Calculated properties

## monoclinic CuP$_2$ (space group P2$_1$/c), interstitial hydrogen atom
the study of a defect (r²SCAN+rVV10, against HSE06's band edges) results
formation energy of the defect with the Fermi level at mid-gap, under growth conditions that favour it: 2.06 eV

## orthorhombic AgKSnTe$_2$ (space group Pnma), interstitial hydrogen atom
the study of a defect (r²SCAN+rVV10, against HSE06's band edges) results
formation energy of the defect with the Fermi level at mid-gap, under growth conditions that favour it: 1.53 eV

## cubic Se$_2$Si (space group I$\bar{4}$3m), aluminum on the silicon site
the study of a defect (r²SCAN, against HSE06's band edges, with one trapped carrier's self-interaction removed) results
formation energy of the defect with the Fermi level at mid-gap, under growth conditions that favour it: -0.22 eV

## LiMgCdGaO4 (space group Pc), Li vacancy
the study of a defect (r²SCAN, against HSE06's band edges, with one trapped carrier's self-interaction removed) results
formation energy of the defect with the Fermi level at mid-gap, under growth conditions that favour it: 2.15 eV

## monoclinic AlCa$_2$NbO$_6$ (space group P2$_1$/c), interstitial cobalt atom
the study of a defect (r²SCAN, against HSE06's band edges) results
formation energy of the defect with the Fermi level at mid-gap, under growth conditions that favour it: 3.04 eV
interstitial incorporation energy of cobalt from its elemental phase, with the Fermi level at the centre of the band gap: 3.04 eV

## wurtzite SZn (space group P6$_3$mc), phosphorus on the sulfur site
the study of a defect (r²SCAN+rVV10, against HSE06's band edges, with one trapped carrier's self-interaction removed) results
formation energy of the defect with the Fermi level at mid-gap, under growth conditions that favour it: 0.55 eV

## tetragonal Al$_4$BiSb$_3$ (space group I$\bar{4}$2m), interstitial hydrogen atom
the study of a defect (r²SCAN+rVV10, against HSE06's band edges) results
formation energy of the defect with the Fermi level at mid-gap, under growth conditions that favour it: 1.39 eV

## monoclinic Be$_4$Se$_5$Zn (space group C2), lithium on the beryllium site
the study of a defect (r²SCAN+rVV10, against HSE06's band edges, with one trapped carrier's self-interaction removed) results
formation energy of the defect with the Fermi level at mid-gap, under growth conditions that favour it: -0.25 eV